Formula, Case, Functional, Remark, Mo-Mo bond length (min) [angstrom], Longest Mo–Mo bond length [angstrom], d(Mo–O_ads) [angstrom], d(Mo–C_ads) [angstrom]
bare Mo(110), "surface Mo atom (bonded to 10 Mo, and to O and C of the adsorbate; 0.1 Å above the adsorbate-free surface's top heavy atom) beside the adsorbed product of the step Cu(acac)2 → Cu(acac)* + acac*, coverage 0.89 per nm²", r2SCAN+rVV10, the product may have lower forms, 2.59, 3.23, 2.17, 2.50